Within DFT-r2SCAN, Ba₆Sc₂Al₄O₁₅ [P2/c] is found to have an average volume per atom of 15.0 Å³ per atom.

Within r²SCAN+rVV10, SrLa5Se8 [I-4] is found to have an average volume per atom of 26.8 Å³ per atom.